Computed values

L12 CuNi3 by WC (remark: doubtful) → magnetic moment 0.38 μB/atom